We ran r²SCAN on r²SCAN+rVV10 geometries on a Si atom (bonded to N and 3 C) of intact adsorbed SiMe3(NMe2) on bare zinc-blende ZnS(110) (coverage = 0.82/nm2) and found that its net Bader charge of the silicon atom in the ground state is 2.85 e, its final-state Bader charge of Si, including the core-hole charge is 2.04 e and its adsorbate Bader electron gain in the core-hole state (overstates charge transfer) is 0.11.